First-principles data

At the HSE06-D3//r2SCAN+rVV10 level, C2H4 adsorbed on Si(111), with one CH3 on each top Si atom (coverage 0.87 per nm², intact) (remark: not checked against measurements; at best metastable, as a reacted form is lower in r2SCAN+rVV10) shows an E$_{slab}$+ads − E$_{slab}$ − E$_{ads}$,free of -0.17 eV.

At the HSE06-D3//r2SCAN+rVV10 level, BuSH adsorbed on hydroxylated monoclinic ZrO2(-111), with 4.5 bridging OH per nm² (coverage 0.75 per nm², intact) (remark: not checked against measurements; at best metastable, as a reacted form is lower in r2SCAN+rVV10; a bond of the surface opens) shows an E$_{slab}$+ads − E$_{slab}$ − E$_{ads}$,free of -1.33 eV.

According to rev-vdW-DF2//r2SCAN+rVV10, CO adsorbed on bare β-Si3N4(0001) (coverage 0.67 per nm², intact) (remark: not checked against measurements; the surface is metastable, as it has a lower form) has an E$_{slab}$+ads − E$_{slab}$ − E$_{ads}$,free of -1.91 eV.

According to rev-vdW-DF2, RuO4 adsorbed on bare Mo(110) (coverage 0.89 per nm², intact) (remark: the same calculation in r2SCAN+rVV10 missed its lab check; partly dissociated, with a bond stretched by over 18%; at best metastable, as a reacted form is lower in r2SCAN+rVV10) has an E$_{slab}$+ads − E$_{slab}$ − E$_{ads}$,free of -7.30 eV.

According to r2SCAN+rVV10//rev-vdW-DF2, NO on Co/Si-terminated CoSi$_2$(110) (remark: the same calculation in rev-vdW-DF2 missed its lab check) has a chemisorption or physisorption energy (negative if bound) of -2.12 eV and a ΔE$_f$ (vs. NH$_3$(g), H$_2$O(g), H$_2$(g)) of 2.34 eV.

According to rev-vdW-DF2, SOCl$_2$ on H-covered Ru(0001) (θ_H = 1 ML, fcc hollows) (coverage 0.99 per nm², intact) (remark: not checked against measurements) has an E$_{slab}$+ads − E$_{slab}$ − E$_{ads}$,free of -0.35 eV.

At the HSE06-D3//r2SCAN+rVV10 level, SiMe2Cl2 adsorbed on amorphous Al2O3 with 7.2 OH per nm² (coverage 0.90 per nm², intact) (remark: not checked against measurements; one small patch, and a learned potential made the glass; the surface is metastable, as it has a lower form; at best metastable, as a reacted form is lower in r2SCAN+rVV10) shows an E$_{slab}$+ads − E$_{slab}$ − E$_{ads}$,free of -0.84 eV.

According to rev-vdW-DF2, CH$_3$CH$_2$NHCH$_3$ on Ni-terminated δ-Ni$_2$Si(100), axes b < a < c (remark: this method missed its lab check) has a chemisorption or physisorption energy (negative if bound) of -1.56 eV and a ΔE$_f$ (vs. CH$_4$(g), NH$_3$(g), H$_2$(g)) of 0.88 eV.

At the RPA+rSE@PBEsol//r2SCAN+rVV10 level, the Mo(CO)6/amorphous SiO2 adsorption system, dried surface with strained, exposed silicon and 1.4 free OH per nm² (molecular adsorbate, areal density 0.69 nm⁻²) (remark: not checked against measurements; one small patch, and a learned potential made the glass; the surface is metastable, as it has a lower form) shows an E$_{slab}$+ads − E$_{slab}$ − E$_{ads}$,free of -0.61 eV.

At the vdW-DF2 level, SiCl4 adsorbed on Cu(100), with half a layer of Cl in fourfold hollows (c(2×2)) (coverage 0.99 per nm², intact) (remark: not checked against measurements) shows an E$_{slab}$+ads − E$_{slab}$ − E$_{ads}$,free of -0.36 eV.

At the r2SCAN+rVV10//rev-vdW-DF2 level, Ir(EtCp)(CO)2 adsorbed on Ir(111) (remark: the same calculation in rev-vdW-DF2 missed its lab check) shows a chemisorption or physisorption energy (negative if bound) of -4.21 eV and a formation energy w.r.t. Ir(s) + CH$_4$(g) + H$_2$O(g) + H$_2$(g) of 8.65 eV.

At the r2SCAN+rVV10//rev-vdW-DF2 level, the Mo$_2$N(001) slab (β phase, Mo/N termination) with MoOBr$_4$ adsorbed (remark: the same calculation in rev-vdW-DF2 missed its lab check) shows a chemisorption or physisorption energy (negative if bound) of -7.17 eV and a formation energy w.r.t. Mo(s) + HBr(g) + H$_2$O(g) + H$_2$(g) of -8.13 eV.

According to rev-vdW-DF2//r2SCAN+rVV10, Si$_{0.5}$Ge$_{0.5}$(100) with OH on each dimer's Si and H on its Ge, on alternate sides of the row, with adsorbed ClF$_3$ (coverage 0.82 per nm², intact) (remark: not checked against measurements; one random arrangement of the alloy; at best metastable, as a reacted form is lower in r2SCAN+rVV10) has an E$_{slab}$+ads − E$_{slab}$ − E$_{ads}$,free of -0.97 eV.

According to r2SCAN+rVV10 in VASP, pyridine adsorbed on hydroxylated wurtzite ZnO(0001), with 5.6 bridging OH per nm² (coverage 0.92 per nm², intact) (remark: not checked against measurements; the slab has an unscreened polarization field; a bond of the surface opens) has an E$_{slab}$+ads − E$_{slab}$ − E$_{ads}$,free of -0.88 eV.

At the HSE06-D3//r2SCAN+rVV10 level, HNMe2 adsorbed on chlorinated rutile TiO2(110), with 2.6 terminal Cl and 2.6 bridging Cl per nm² (coverage 0.87 per nm², intact) (remark: not checked against measurements; depends on the slab's thickness) shows an E$_{slab}$+ads − E$_{slab}$ − E$_{ads}$,free of -1.66 eV.

At the optB88-vdW//rev-vdW-DF2 level, Si-terminated hexagonal MoSi$_2$(10$\bar{1}$1) with adsorbed SiH$_3$Br (remark: the same calculation in rev-vdW-DF2 missed its lab check) shows a chemisorption or physisorption energy (negative if bound) of -0.47 eV and a ΔE$_f$ (vs. SiH$_4$(g), HBr(g), H$_2$(g)) of -1.23 eV.

According to ωB97M-V//r2SCAN+rVV10, clean AlN(10$\bar{1}$0) with adsorbed SiH$_2$Cl$_2$ (coverage 1.08 per nm², intact) (remark: not checked against measurements; at best metastable, as a reacted form is lower in r2SCAN+rVV10) has an E$_{slab}$+ads − E$_{slab}$ − E$_{ads}$,free of -0.98 eV.

At the RPBE-D3//r2SCAN+rVV10 level, H$_2$O adsorbed on GaAs(110) with one OH on each top Ga and one H on each top As (coverage 0.74 per nm², intact) (remark: not checked against measurements; the surface is metastable, as it has a lower form; at best metastable, as a reacted form is lower in r2SCAN+rVV10) shows an E$_{slab}$+ads − E$_{slab}$ − E$_{ads}$,free of -0.59 eV.

At the rev-vdW-DF2 level, AlH$_2$I adsorbate on Al-terminated γ-TiAl (110) (remark: this method missed its lab check; a bond is so stretched that an adsorbate may be little more than its pieces) shows a chemisorption or physisorption energy (negative if bound) of -2.26 eV and a reaction energy of formation from solid aluminum, gaseous HI and gaseous H$_2$ of -2.32 eV.

According to ωB97M-V//r2SCAN+rVV10, NH$_2$/hexagonal La$_2$O$_3$(0001) (clean) (coverage 0.83 per nm², intact) (remark: not checked against measurements) has an E$_{slab}$+ads − E$_{slab}$ − E$_{ads}$,free of -0.56 eV.

At the optB88-vdW level, atomic H adsorbed on bare C54-TiSi2(001) (coverage 0.64 per nm²) (remark: not checked against measurements; the thin slab distorts; the surface is metastable, as it has a lower form) shows an E$_{slab}$+ads − E$_{slab}$ − E$_{ads}$,free of -2.63 eV and an adsorption energy relative to ½ H$_2$ of -0.21 eV.

At the r2SCAN+rVV10 level, TiN(111) with a full layer of O in place of the next N layer, with adsorbed MoF$_6$ (coverage 1.08 per nm², intact) (remark: not checked against measurements; an idealized termination; a bond of the surface opens) shows an E$_{slab}$+ads − E$_{slab}$ − E$_{ads}$,free of -1.65 eV.

At the r2SCAN+rVV10 level, acetic acid adsorbed on bare monoclinic HfO2(-111) (coverage 0.76 per nm², intact) (remark: at best metastable, as a reacted form is lower in r2SCAN+rVV10) shows an E$_{slab}$+ads − E$_{slab}$ − E$_{ads}$,free of -1.73 eV.

According to r2SCAN+rVV10, acetylacetone (enol) adsorbed on Ge(100)-(2×1), with one OH and one H on each dimer, and every OH on the same side of the row (coverage 0.78 per nm², intact) (remark: not checked against measurements) has an E$_{slab}$+ads − E$_{slab}$ − E$_{ads}$,free of -0.70 eV.

At the optB88-vdW//rev-vdW-DF2 level, AlI3 adsorbed on Al-terminated Al3Ta(110) (remark: the same calculation in rev-vdW-DF2 missed its lab check) shows a chemisorption or physisorption energy (negative if bound) of -2.60 eV and a reaction energy of formation from solid aluminum, gaseous HI and gaseous H$_2$ of -5.55 eV.

According to ωB97M-V//r2SCAN+rVV10, SiH$_4$ at the H-terminated 4H-SiC(0001) surface, one H atom per topmost Si (coverage 1.02 per nm², intact) (remark: not checked against measurements) has an E$_{slab}$+ads − E$_{slab}$ − E$_{ads}$,free of -0.17 eV.

At the rev-vdW-DF2//r2SCAN+rVV10 level, atomic O adsorbed on hydroxylated β-Ga2O3(010), with 5.8 terminal OH and 5.8 bridging OH per nm² (coverage 0.73 per nm²) (remark: not checked against measurements; at best metastable, as a reacted form is lower in r2SCAN+rVV10; a bond of the surface opens) shows an E$_{slab}$+ads − E$_{slab}$ − E$_{ads}$,free of -2.08 eV and an adsorption energy relative to ½ O$_2$ of 1.00 eV.

According to ωB97M-V//r2SCAN+rVV10, AlMe2Cl adsorbed on a free monolayer of WS2 (coverage 0.72 per nm², intact) (remark: not checked against measurements; counts from the monomer, though the vapour can be largely dimers) has an E$_{slab}$+ads − E$_{slab}$ − E$_{ads}$,free of -0.63 eV.

According to ωB97M-V//r2SCAN+rVV10, O$_3$ on a fluorinated bixbyite In$_2$O$_3$(111) slab with 3.4 F in bridging sites per nm² (coverage 0.56 per nm², intact) (remark: not checked against measurements) has an E$_{slab}$+ads − E$_{slab}$ − E$_{ads}$,free of -0.47 eV.